First-principles data

Formula & Space group & Case & Method & Remark & Result \\
\hline
HfNb₂Ga₂(100) surface & P4/mbm & 10.5 Å film & GGA-PBEsol & - & electronic DOS in a window of about ±0.2 eV centered on the Fermi energy 1.032 states/eV per atom \\
CrPt₅P & P4/mmm & Co(Cr), 1 in 4 & MACE-MPA-0 (machine-learned potential) & - & ΔE_sub 0.69 eV \\
Co₇Cu & Imm2 & - & DFT-LDA & - & total magnetic moment per atom 1.35 Bohr magnetons per atom \\
Ge₂SbS₃ & P-1 & - & BEEF-vdW & - & electronic DOS in a window of about ±0.4 eV centered on the Fermi energy 0.194 states/eV per atom \\
Hf₂TaRu(110) surface & P4/mmm & 9.1 Å film & HSE & doubtful: it includes the strain energy of another functional's geometry & surface formation energy 2.17 J m-2 \\
Sb₄SSeTe₄ & Cm & sheet, 2 layers & HSE06@PBE & - & calculated energy gap 0.65 eV \\
K₂SrZn₂S₄ & C2/m & neutral v(K), 27-atom cell & HSE & - & calculated electronic gap between occupied and empty levels 0.000 eV \\
PdSiS₂Se & C2/m & P(Se), 1 in 6 & HSE & - & calculated largest energy gap near the Fermi level 1.410 eV; calculated electronic gap between occupied and empty levels 1.410 eV; net spin magnetisation per cell 1 μB; maximum site-projected spin moment 0.344 μB \\
BaMg2SbBi & P3m1 & P substituting for Sb, 1 in 9 & GGA-PBEsol & - & calculated largest energy gap near the Fermi level 0.724 eV; calculated electronic gap between occupied and empty levels 0.724 eV \\
Rb₂TiF₅(010) surface & Immm & 12.6 Å film & HSEsol & - & total magnetic moment per atom 0.12 Bohr magnetons per atom \\
Ta2RuN3 & P-62m & (10-10) surface, 8.9 Å film & GGA-PBEsol & - & work function Φ 4.73 eV \\
NiAg₈In₅ & Amm2 & Zn(In) (site 2 of 5), 10% Zn & PBEsol+DMFT & - & highest long-lived on-site d-electron moment in the paramagnetic (PM) phase 0.159 μB; largest equal-time local magnetic moment of any d shell 0.972 μB \\